Calculated properties

carbon on the gallium site near the interface of Si3N4 on polar-face GaN, 0.5 Å deep in GaN, interface 1, Ga-face (0001) GaN/Si3N4 by TASK (remark: one site in one model; shallow levels aren't counted; includes a wider rearrangement of the stack) -> charge state with minimum formation energy at the GaN VBM 1 e, stable defect charge state at E_F = E_C of GaN -1 e
N vacancy near the interface of SiO2 on the polar faces of GaN, 3.2 Å into the GaN from interface 2 (N-face (000-1) GaN against SiO2), site bonded to 4 Ga by DFT (r2SCAN) (remark: one site in one model; shallow levels aren't counted) -> charge state with minimum formation energy at the GaN VBM 3 e, stable defect charge state at E_F = E_C of GaN -1 e
V_Ga near the interface of pseudomorphic Al0.5Ga0.5N on GaN(0001), depth 1.6 Å in Al0.5Ga0.5N from interface 1, GaN Ga-face (0001) contacting Al0.5Ga0.5N, bonded to 4 N by HISS (remark: one site in one model; shallow levels aren't counted; the defect moves or rebonds away from this site; a broken-symmetry spin state) -> charge state with minimum formation energy at the GaN VBM 3 e, stable defect charge state at E_F = E_C of GaN -3 e